First-principles data

* α-cristobalite SiO2(101) with 4.9 Q³ silanols/nm², C atom (in C5H5FeO3; bonded to H, O and 2 C; one of 2 alike) of the adsorbed product of the step O-Fe(C5H5)* + O3 → O-Fe(C5H5O3)* (earlier: FeCp2 binds at O-H and loses Cp as CpH), at a coverage of 0.61/nm²: r2SCAN ΔSCF on r2SCAN+rVV10 geometries (remark: its lab check passed, but had no case like this; the product may have lower forms; less sure, as electrons probably drifted into a level that the hole pulls down) core-level C 1s binding energy (from the vacuum level of the adsorbate-free surface, calibrated to one measured line) 292.00 eV